First-principles data

Task: estimate the r2SCAN result for cubic quadruple perovskite Mn7CdO12.
Answer: lattice constant a 7.356 Å

Q: What does PBEsol give for orthorhombic La2Au4AgGa3 (#21)?
A: The lattice constant a is 6.252 Å, the lattice constant b is 19.08 Å and the lattice constant c is 10.42 Å.

Task: estimate the r2SCAN result for nickel replacing iron (Ni_Fe) in rhombohedral Fe3Te8 (#148) (sublattice concentration 1/9).
Answer: lattice constant a 9.217 Å, lattice constant c 11.02 Å, mean distance from the doped site to its 6 nearest neighbours 2.663 Å and change in volume per atom -0.063 %

Q: What does r²SCAN+D3(BJ) give for trigonal Hf3Sn2S2Se8 (#164)?
A: The lattice constant a is 3.748 Å and the lattice constant c is 30.77 Å.

Q: What does HSE06+D3 give for germanium replacing nitrogen (Ge_N) in monoclinic C2NH8Br (#11) (sublattice concentration 1/4)?
A: The lattice constant a is 4.594 Å, the lattice constant b is 5.816 Å, the lattice constant c is 9.527 Å, the mean distance from the doped site to its 3 nearest neighbours is 1.572 Å and the change in volume per atom is 10.57 %.

Task: estimate the r2SCAN result for yttrium replacing scandium (Y_Sc) in trigonal ScPdSi (#157) (sublattice concentration 1/9).
Answer: lattice constant a 6.593 Å, lattice constant c 3.963 Å, mean distance from the doped site to its 15 nearest neighbours 3.103 Å and change in volume per atom 1.527 %

Q: What does PBEsol give for rhombohedral SrReF6 (#148)?
A: The lattice constant a is 6.060 Å and the lattice constant c is 15.06 Å.

Task: estimate the r2SCAN result for monoclinic Ta2Nb3Ru5 (#10).
Answer: lattice constant a 6.927 Å, lattice constant b 3.072 Å and lattice constant c 7.461 Å